Simulation summary

Calculations on the metathesis reaction TiF₄ + SnCl₄ → TiClF₃ + SnCl₃F in the gas phase with r²SCAN-D4//ωB97X-D3(BJ) (remark: not checked against measurements) yield a reaction enthalpy at 298 K of 54.4 kJ/mol.
Calculations on the metathesis reaction Co(CH₂CHCH₂)(CO)₃ + SiCl₄ → CoCl(CO)₃ + SiCl₃CH₂CHCH₂ in the gas phase with ωB97M-V//ωB97X-D3(BJ) (remark: not checked against measurements) yield a reaction enthalpy at 298 K of -14.8 kJ/mol, a Gibbs energy of reaction at 100 °C and 1 bar of -40.5 kJ/mol, a Gibbs energy of reaction at 200 °C and 1 bar of -46.4 kJ/mol, a Gibbs energy of reaction at 300 °C and 1 bar of -52.3 kJ/mol and a Gibbs energy of reaction at 400 °C and 1 bar of -58.0 kJ/mol.